Task: estimate the r²SCAN ΔSCF on r²SCAN+rVV10 geometries result for a surface O atom (bonded to Si, and to Sb of the adsorbate; 0.4 Å below the adsorbate-free surface's top heavy atom) beside the adsorbed product of the step O-SbCl2* + H2O → O-SbCl(OH)* + HCl (earlier: SbCl3 binds at O-H and loses Cl as HCl) on α-cristobalite SiO2(101) with 4.9 single silanols per nm² (coverage 0.61 per nm²) (remark: its lab check passed, but had no case like this; the product may have lower forms).
Answer: initial-state part of BE(O 1s) − BE(substrate O 1s) -0.16 eV